First-principles data

Q: What does r2SCAN+rVV10 give for a surface Zr atom (bonded to 6 O; 1.8 Å below the adsorbate-free surface's top heavy atom) beside intact adsorbed Ti(NMe2)4 on hydroxylated m-ZrO₂(-111) at a bridging OH coverage of 4.5 nm⁻² (coverage 0.75 per nm²) (remark: a bond of the surface opens)?
A: The shortest Zr–O bond length is 2.06 Å and the longest Zr–O bond length is 2.17 Å.